First-principles data

Formula	Space group	Case	Functional	Remark	Result
cubic Y$_{2}$O$_{3}$	-	Y vacancy, at the Y site with 6 O neighbors (average distance 2.28 Å), spin moment 0 μB in the -1 charge state and 1 μB in the -2 charge state, with the -1 charge state in a metastable structure	HISS	one charge is never the lowest (negative U); a lower electronic state was found; one charge would lose its carrier to a band; such values missed their lab check	relaxation energy (charge -1, from the geometry of charge -2) 0.58 eV; Huang Rhys factor (charge -1, from the geometry of charge -2) 18; effective phonon energy (charge -1, along the -1/-2 configuration coordinate) 21 meV; relaxation energy (charge -2, from the geometry of charge -1) 1.27 eV; Huang Rhys factor (charge -2, from the geometry of charge -1) 32; effective phonon energy (charge -2, along the -1/-2 configuration coordinate) 34 meV
the reaction CH3N(CH3)CHC(CH3)O* → N(CH3)2* + CH3C(CH)O* on Al/Cu-terminated η2-CuAl(001) (axes b < c < a)	-	-	harmonic transition-state theory on optB88-vdW//rev-vdW-DF2	the same calculation in rev-vdW-DF2 missed its lab check on barriers	log10 of the forward rate constant in s⁻¹ (200 °C) 8.2; log10 of the forward rate constant in s⁻¹ (300 °C) 9.2; log10 of the forward rate constant in s⁻¹ (400 °C) 9.9; log10 of the backward rate constant in s⁻¹ (300 °C, per site at unit coverages) 0.1
β-Si3N4(0001) with 6.0 OH and 6.0 NH per nm²	-	band of the antisymmetric Si-N stretch of NH bonded to two Si (mixed with the Si-O stretch of OH bonded to Si; one mode per cell) at the reacting site before the step O-H* + HfCl4 → O-HfCl3* + HCl, 1.5 nm² cell	rev-vdW-DF2	-	mean length of the stretching bonds 1.727 Å
a-Ga-Zn-O (cation ratio Ga:Zn = 5:1)	-	Zn atom (bonded to 4 O; 3.72 Å from the defect) at an O vacancy (charge 0; the missing O was bonded to 1 Ga and 2 Zn; nearest metals Ga at 1.5 Å, Zn at 1.6 Å, Zn at 2.5 Å, Ga at 3.2 Å and Ga at 3.5 Å)	DFT (r2SCAN)	such values missed their lab check; a learned potential made the glass	quadrupole coupling C_Q of ⁶⁷Zn -20.2 MHz; field-gradient asymmetry η 0.83
cubic ScAl	Pm$\bar{3}$m	Hf diffusing by the vacancy mechanism, Sc-site substitutional–vacancy pair, vacancy also on the Sc site	optB86b-vdW on r2SCAN geometries	not checked against measurements; the whole cell distorts, so it may depend on the cell's size; activation energies built on it missed their lab check	migration barrier (in all three dimensions) 1.68 eV; top of the highest hop in which the guest moves (above the lowest guest-vacancy pair) 1.68 eV
BCl$_{3}$ adsorbed on graphite(0001)	-	adsorbed as the whole molecule, 0.77 per square nanometre	rev-vdW-DF2//r2SCAN+rVV10	not checked against measurements	adsorption energy (negative if bound) -0.40 eV
a 4-layer stack of MoS2 in AbA BcB CaC AcA stacking	-	sites lettered from the bottom, anions in capitals	optB86b-vdW	not checked against measurements; this method probably binds layers somewhat too strongly	interlayer binding energy (per interface) 25.26 meV/Å²
defect complex of an oxygen vacancy and an added hydrogen atom near the a-HfO$_{2}$/a-Al$_{2}$O$_{3}$ heterointerface	-	a-Al$_{2}$O$_{3}$ side of interface 1, d = 0.1 Å	HISS	one site in one model; a nearby site is lower; a lower state of another sort isn't counted; not checked against measurements	binding energy (positive if bound) relative to a free H atom (charge +1 before and after) 3.78 eV
Ag diffusion along the Σ9 (221)[1$\bar{1}$0] STGB in fcc Rh	-	-	DFT (PBEsol)	the same calculation in r2SCAN missed its lab check	activation energy including any defect formation (along [1-10]) 2.35 eV; activation energy including any defect formation (along [11-4]) 2.63 eV; activation energy in the easiest direction minus the bulk's -1.47 eV; activation energy in the easiest direction minus the bulk's, plus the segregation energy -1.81 eV
4H-SiC	P6$_{3}$mc	P–Mg complex (P$_\text{C}$–Mg$_\text{Si}$), 4H, charge state 0, S = 1/2, C(k) and Si(k) sites, approx. Cs symmetry	DD-PBE0 on HSE06 geometries	-	net spin on all the C atoms 0.87 electrons; net spin on all the Mg atoms 0.05 electrons; net spin on all the P atoms 0.03 electrons; net spin on all the Si atoms 0.05 electrons
orthorhombic-phase (100) Hf$_{0.5}$Zr$_{0.5}$O$_{2}$ on top of a-SiO$_{2}$	-	O atom (bonded to 1 Si at 1.64 Å, 1 Hf at 2.15 Å and 1 Zr at 2.21 Å; 3.0 Å from the defect's centre; 0.1 Å into the orthorhombic Hf0.5Zr0.5O2 from the interface) at an O vacancy with added F (charge +1; 0.7 Å into the orthorhombic Hf0.5Zr0.5O2 from the interface) in a stack	PBEsol ΔSCF on HSE06 geometries	atoms' shifts narrowly missed their lab check; one small model of the interface; the alloy is an ordered stand-in	core-level O 1s binding-energy shift (relative to the mean line inside the orthorhombic Hf0.5Zr0.5O2 without the defect) 0.79 eV; initial-state part of the O 1s shift (relative to the mean line inside the orthorhombic Hf0.5Zr0.5O2 without the defect) 0.15 eV; final-state (screening) part of the O 1s shift (relative to the mean line inside the orthorhombic Hf0.5Zr0.5O2 without the defect) 0.64 eV
amorphous In-Ga-Zn oxide (In:Ga:Zn = 2:1:1)	-	O atom (bonded to 3 In and 1 Zn; 2.73 Å from the defect) at an O vacancy holding one H (charge +1; as H on metal; the missing O was bonded to 1 In and 2 Ga; nearest metals Ga at 1.7 Å, Ga at 2.2 Å, In at 2.3 Å, In at 3.0 Å and Zn at 3.4 Å)	LAK on r2SCAN geometries	such values missed their lab check; a learned potential made the glass	quadrupole coupling C_Q of ¹⁷O -0.91 MHz